Si–C–N glass (79 at.% Si, 10 at.% C and 11 at.% N, ρ = 2.364 g/cm³)
functional: r2SCAN+rVV10
remark: a learned potential made the glass; this method failed its lab check; its conductivities tend to be low
Allen–Feldman thermal conductivity κ_AF at 300 K: 0.734 W m⁻¹ K⁻¹
300 K thermal diffusivity: 0.421 mm²/s

Ta₀.₆₆Ti₀.₂₅La₀.₀₉O₂.₂₈₅ glass
functional: r2SCAN+rVV10
remark: a learned potential made the glass
density: 6.827 g/cm^3
Young's modulus E: 91.763 GPa
average cation coordination number: 5.841
mean bond length ⟨d⟩: 2.017 angstrom
formation energy: -3.161 eV atom⁻¹

La–Al–O glass (20 at.% La, 20 at.% Al and 60 at.% O), vanadium dopant on an Al site, average over sites
functional: HSE06
remark: this method failed its lab check; a learned potential made the glass
ε(+2/+1) − E_v: 1.74 eV
E_c − ε(+2/+1): 3.52 eV
ε(+1/0) − E_v: 2.88 eV
E_c − ε(+1/0): 2.39 eV
ε(0/-1) − E_v: 4.43 eV
E_c − ε(0/-1): 0.84 eV

Si₀.₇₈La₀.₂₂O₁.₈₉ glass
functional: r2SCAN+rVV10
remark: a learned potential made the glass
density: 3.318 g/cm^3
Young's modulus E: 67.423 GPa
average cation coordination number: 4.626
mean bond length ⟨d⟩: 1.918 angstrom
formation energy: -3.151 eV atom⁻¹

SiYTiOxNy glass (Si:Y:Ti = 64:30:6, O:N = 60:40)
functional: r2SCAN
remark: a learned potential made the glass
calculated energy gap including band tails: 2.630 eV

glassy niobium lanthanum zirconium oxide (La/(Nb+La+Zr) = 0.34, Zr/(Nb+La+Zr) = 0.31)
functional: r2SCAN+rVV10
remark: a learned potential made the glass
density: 5.51 g/cm^3

Ge₀.₂₂Si₀.₁₄Te₀.₁₂Se₀.₅₂ glass
functional: r2SCAN+rVV10
remark: a learned potential made the glass; this method failed its lab check; its conductivities tend to be low
AF thermal conductivity at 600 K: 0.144 W m⁻¹ K⁻¹

amorphous SrTiO3, H on O's site, mean over sites
functional: HSE06
remark: this method failed its lab check; a learned potential made the glass; the carrier often lies away from the defect
ε(0/-1) − E_v: 4.09 eV
E_c − ε(0/-1): 0.72 eV
ε(+1/-1) − E_v: 4.00 eV
E_c − ε(+1/-1): 0.80 eV

Si₀.₄₅Al₀.₄₁Zr₀.₁₄O₁.₇₉₅ glass
functional: r2SCAN+rVV10
remark: a learned potential made the glass
ε_∞: 2.71
static dielectric constant (electronic + ionic): 7.45

Al–O glass (40 at.% Al and 60 at.% O), interstitial Au, average over sites
functional: HSE06
remark: this method missed its lab check; a learned potential made the glass; often inside a band
vertical CTL (+2 → +3) vs. VBM: -0.73 eV
energy separation from the vertical +2 → +3 level up to the conduction band edge: 6.19 eV
vertical CTL (+1 → +2) vs. VBM: -0.54 eV
energy separation from the vertical +1 → +2 level up to the conduction band edge: 6.03 eV

La–Hf–O glass (18.2 at.% La, 18.2 at.% Hf and 63.6 at.% O), interstitial Cu, average over sites
functional: HSE06
remark: this method failed its lab check; a learned potential made the glass
defect U_eff, charge state +2: 1.29 eV
defect U_eff, charge state +1: 2.81 eV
defect U_eff, charge state 0: -0.90 eV

As–Te–Se glass (30 at.% As, 20 at.% Te and 50 at.% Se)
functional: r2SCAN+rVV10
remark: a learned potential made the glass
density: 4.72 g/cm^3